Cu$_{3}$GeTe$_{4}$ (I$\bar{4}$2m), neutral He interstitial, 32 atoms per supercell by r2SCAN meta-GGA -> largest shift of a host atom 0.051 Å